Simulation summary

crystal  space group  case  method  remark  result
(01-18) SrCa2CdO4 surface  R-3m  -  r2SCAN meta-GGA  -  valence band maximum below the vacuum level 4.23 eV
SrAg2O4  P42/mmc  -  r2SCAN meta-GGA  -  shear modulus of elasticity 28 GPa; elastic modulus (E) 72 GPa
Zr3MoN6  Ia-3  -  r2SCAN meta-GGA  -  shear modulus of elasticity 116 GPa; elastic modulus (E) 298 GPa
La2Tl  P-6m2  -  r2SCAN meta-GGA  -  formation energy per atom -0.42 eV/atom
Sr3O2(OH)2  R-3m  -  r2SCAN+rVV10  -  formation energy per atom -2.45 eV/atom
Tl5GaS4  Pmmn  -  r2SCAN+rVV10  -  V/N 28.9 A^3/atom
ordered KHg0.5Cd0.5F3  P21/c  -  r2SCAN+rVV10  -  shear modulus of elasticity 15 GPa; elastic modulus (E) 41 GPa
Cd2SF2  P-3m1  -  r2SCAN+rVV10  -  mass density 6.22 g/cm^3; ΔE vs. competing phases 27 meV per atom; cohesive energy 3.31 eV/atom
RbSrLa(PO4)2  P64  -  DFT (PBEsol)  -  total magnetic moment per atom 0.00 Bohr magnetons per atom
Mg3Zn12GeF32  C2  -  derived from HSE06, and from the study of self-trapping (r2SCAN+rVV10, with the carrier's self-interaction removed), with any spin-orbit correction  -  calculated separation of the self-trapped hole level from the CBM (any SOC correction included in the gap) 1.50 eV
NiAg4Sn4  P-6m2  -  r2SCAN meta-GGA  -  V/N 21.0 A^3/atom
Cs2NaYH6  Fm-3m  -  PBE0  -  calculated minimum direct band gap 4.72 eV; calculated electronic band gap Eg with SOC included 4.65 eV; mass density 3.22 g/cm^3; ΔE vs. competing phases 68 meV per atom
(1 1 0) Sr3La5Mn4Ta4O24 surface  P1  -  r2SCAN meta-GGA  -  surface energy 1.03 J m⁻²
InSnI4  P1  -  r2SCAN meta-GGA  -  bulk modulus B0 6 GPa
IrPO4  Cmcm  -  r2SCAN meta-GGA  -  mass density 7.28 g/cm^3; ΔE vs. competing phases 74 meV per atom; cohesive energy 5.21 eV/atom
W2SiO6  P21/c  -  r2SCAN+U  -  V/N 11.4 A^3/atom
Sn4TeSe7  R3m  -  HSE06 hybrid DFT  -  calculated minimum direct band gap 0.57 eV; calculated electronic band gap Eg with SOC included 0.40 eV
BaLaMgAsO6  P42/mmc  -  r2SCAN meta-GGA  -  ΔE vs. competing phases 62 meV per atom
Y2BiO2  I4/mmm  (001) surface  r2SCAN meta-GGA  on (001), next to Bi and Y  H2 dissociation barrier starting from the gas-phase molecule at the r2SCAN level 0.35 eV; r²SCAN barrier height ΔE‡ for dissociating adsorbed H2 0.58 eV; DFT-r2SCAN transition-state energy for bond cleavage in H2 0.35 eV; final-state energy for H2 dissociation onto adjacent sites (r2SCAN) -0.01 eV
K2Zn21Se22  P-4m2  -  r2SCAN+rVV10  -  formation energy per atom -0.85 eV/atom
(1 0 0) cubic pyrochlore scandium digermanate surface  -  -  r2SCAN meta-GGA  -  surface energy 2.25 J m⁻²
SrCaCdF6  Imm2  -  r2SCAN meta-GGA  -  total magnetic moment per atom 0.00 Bohr magnetons per atom
NaCa3GeSe3  I-43m  -  r2SCAN meta-GGA  -  formation energy per atom -1.71 eV/atom
(0001) Ti13Se8S18 surface  P-3  -  r2SCAN+rVV10  -  E_vac − EF 5.76 eV